{"compound": "non-crystalline InGaZnO4 formed by cooling at 3 kelvin per picosecond", "system": "12 non-hydroxyl O atoms (those within 4 Å of the defect) at interstitial H (charge -1; as a hydroxyl; nearest metals In at 2.5 Å, Zn at 2.6 Å, In at 2.6 Å, Ga at 2.8 Å and Zn at 2.8 Å)", "method": "r2SCAN", "remark": "not checked against measurements; a learned potential made the glass; it may ionize in a larger cell; metals trap two of the electrons, and in HSE06 such forms are almost never as stable as charge +1; without the cell's charged background, about 0.2 eV higher per unit of positive charge", "mean O 1s binding energy shift in the initial-state approximation, relative to the same atoms without the defect [eV]": -0.05}
{"compound": "bare ruthenium (0001) substrate", "system": "band of the bend of CH bonded to two C and Ru (mixed with the C-C stretch of CH bonded to two C and Ru; the 2nd highest in wavenumber of 7 such; one mode per cell) at the reacting site after the step aniline → NHPh* + H* (aniline dissociates at a bond to H), simulation cell of 1.0 nm²", "method": "r²SCAN+rVV10", "remark": "not checked against measurements; the product may have lower forms", "absolute IR intensity A per cell (E-field perpendicular to the surface) [km/mol]": 0.1}
{"compound": "amorphous In-Ga-Zn oxide (In:Ga:Zn = 1:1:2)", "system": "Ga atom (neighbours O at 1.82, 1.82, 1.87 and 1.88 Å; nearest metal Zn at 3.04 Å; 3.81 Å from the defect) at an O vacancy (charge +1; the missing O was bonded to 1 In, 1 Ga and 2 Zn; nearest metals In at 1.6 Å, Zn at 2.3 Å, Zn at 2.5 Å, Ga at 2.7 Å and Zn at 3.5 Å)", "method": "LAK on r²SCAN geometries", "remark": "a learned potential made the glass; this form is never the stable one in HSE06", "s-orbital spin population in the atom's PAW sphere [electrons]": -0.002, "n_p↑ − n_p↓ within the atomic PAW sphere [electrons]": -0.003, "d contribution to the atomic spin moment inside the PAW sphere [electrons]": 0.001}
{"compound": "CH2F2 adsorbed on amorphous SiO2 with 4.1 OH per nm²", "system": "coverage 0.69 per nm², intact", "method": "ωB97M-V//r²SCAN+rVV10", "remark": "the same calculation in r2SCAN+rVV10 missed its lab check; one small patch, and a learned potential made the glass; the surface is metastable, as it has a lower form", "adsorption energy (negative if bound) [eV]": -0.50}
{"compound": "Ta (tantalum)", "space_group": "Im-3m", "system": "P randomly substituted for Ta, defect-to-lattice-site ratio 12.0:100, frozen ions, orientationally averaged", "method": "LDA + Kubo-Greenwood on PBEsol geometries", "remark": "not checked against measurements; the lattice partly rebuilt itself on relaxing", "residual (zero-temperature) resistivity [micro-ohm cm]": 87.9, "residual resistivity per unit defect concentration [μΩ cm per % of sites]": 7.3}
{"compound": "the reaction Ir(hfac)* + O* → Ir* + CF3C(O)2CHC(CF3)O* on Ir(211)", "system": "hfac: hexafluoroacetylacetonate", "method": "rev-vdW-DF2", "remark": "this method puts whole depositions too far uphill", "reaction energy for separately adsorbed reactants and products [eV]": 1.03}
{"compound": "SiH4 on the clean SrO-terminated tetragonal SrTiO3(001) surface", "system": "adsorbed as the whole molecule, 0.83 per square nanometre", "method": "HSE06-D3//r²SCAN+rVV10", "remark": "not checked against measurements; the real surface's reconstruction is left out", "adsorption energy (negative if bound) [eV]": -1.52}
{"compound": "monoclinic hafnia", "system": "H_i-C_O, charge -1, at a 4-fold site of O, C1 symmetry, local vibrational mode: the highest of 2, mainly a stretch of C-H", "method": "RPBE at r²SCAN's lattice", "harmonic wavenumber ν̃ [cm^-1]": 2866}
{"compound": "A-lanthana", "system": "Zn_La defect, best-case growth conditions for incorporation, μ_Zn = -2.18 eV and μ_La = -7.53 eV with the elemental standard states as zero", "method": "r²SCAN with HSE06 band edges", "remark": "not checked against measurements", "ΔE_f(q = +1) with the Fermi energy at the VBM [eV]": 0.70, "ΔE_f(q = 0) with the Fermi energy at the VBM [eV]": 2.35, "ΔE_f(q = -1) with the Fermi energy at the VBM [eV]": 3.13, "ΔE_f(q = -2) with the Fermi energy at the VBM [eV]": 8.01, "ΔE_f(q = -3) with the Fermi energy at the VBM [eV]": 12.31, "E_form (E_F at midgap) [eV]": 0.49}
{"compound": "Zr5Sb3Se", "space_group": "P63/mcm", "system": "r2SCAN structure", "method": "r²SCAN + Boltzmann transport with a constant mean free path", "remark": "this method missed its lab check", "normal Hall coefficient at 295 K (low field along a, negative for n-type conduction) [×10⁻¹⁰ m³/C]": -1.29, "ordinary weak-field Hall coefficient at 295 K with the field along the c axis (negative for electron-like carriers) [×10⁻¹⁰ m³/C]": 8.50, "orientation-averaged normal Hall coefficient at 295 K (low field, negative for n-type conduction) [×10⁻¹⁰ m³/C]": 1.98}
{"compound": "amorphous HfO2 on an amorphous SiO2 substrate", "system": "Si atom (bonded to 4 O at 1.61 to 1.64 Å; 5.6 Å from the defect's centre; 5.3 Å into the amorphous SiO2 from the interface) at interstitial H (charge -1; 3.0 Å into the amorphous SiO2 from the interface) in a stack", "method": "PBEsol ΔSCF on HSE06 geometries", "remark": "atoms' shifts narrowly missed their lab check; one small model of the interface; includes a wider rearrangement of the stack; the frozen core made Si's shifts 12% too large in test molecules", "Si 2p BE shift vs. the same atom without the defect [eV]": -0.01, "Si 2p chemical shift due to initial-state effects, relative to the same atom in the defect-free system [eV]": 0.00, "final-state contribution to the Si 2p core-level shift relative to the same atom without the defect [eV]": -0.01}
{"compound": "gas-phase reaction In(Me-amd) → In + Me-amd", "system": "Me-amd: N,N'-dimethylacetamidinato", "method": "a collision-limit estimate on CCSD(T)//PBE0-D3(BJ)", "remark": "not checked against measurements; spin-orbit coupling is treated only roughly; the program warned about an electronic state", "upper-limit estimate of log10(k_∞ / s⁻¹) at T = 200 °C": -20.6, "upper-limit estimate of log10(k_∞ / s⁻¹) at T = 300 °C": -14.2, "upper-limit estimate of log10(k_∞ / s⁻¹) at T = 400 °C": -9.7}